According to G0W0 with the Bethe-Salpeter equation (from r²SCAN), TeSeO₄ (space group Ima2) (remark: estimated for the indirect exciton, with the direct one at 4.47 eV) has a calculated optical bandgap at the G0W0/BSE level of 4.35 eV.
According to G0W0 with the Wannier-Mott model (from r²SCAN), Th₅SnO₁₂ (space group Pca2₁) (remark: estimated for the indirect exciton, with the direct one at 4.32 eV, and with the binding by the Wannier-Mott model) has a calculated optical bandgap at the G0W0/BSE level of 4.08 eV.
According to G0W0 with the Bethe-Salpeter equation (from r²SCAN), Tl₂Ta₄O₁₁ (space group C2/c) has a calculated optical bandgap at the G0W0/BSE level of 3.56 eV, a G0W0-BSE energy of the first direct exciton of 3.62 eV and a calculated exciton binding energy E_b accounted for in the optical band gap of 0.23 eV.
According to G0W0 with the Bethe-Salpeter equation (from r²SCAN), Si₃O₆I (space group C2/m) has a calculated optical bandgap at the G0W0/BSE level of 1.82 eV, a G0W0-BSE energy of the first direct exciton of 1.92 eV and a calculated exciton binding energy E_b accounted for in the optical band gap of 2.69 eV.
According to G0W0 with the Wannier-Mott model (from r²SCAN), Ga₂AlP₃ (space group P6₃mc) (remark: estimated for the indirect exciton, with the direct one at 2.79 eV, and with the binding by the Wannier-Mott model) has a calculated optical bandgap at the G0W0/BSE level of 2.64 eV.
According to G0W0 with the Bethe-Salpeter equation (from r²SCAN), LaGaGeO₅ (space group Pbam) (remark: estimated for the indirect exciton, with the direct one at 5.49 eV) has a calculated optical bandgap at the G0W0/BSE level of 5.32 eV.
At the G0W0 with the Wannier-Mott model (from r²SCAN) level, AcGaN2 (space group P3121) (remark: estimated for the indirect exciton, with the direct one at 3.21 eV, and with the binding by the Wannier-Mott model) shows a calculated optical bandgap at the G0W0/BSE level of 2.98 eV.
At the G0W0 with the Bethe-Salpeter equation (from r²SCAN) level, C₁₂H₁₄BN (space group P1) shows a calculated optical bandgap at the G0W0/BSE level of 2.43 eV, a G0W0-BSE energy of the first direct exciton of 2.44 eV and a calculated exciton binding energy E_b accounted for in the optical band gap of 1.03 eV.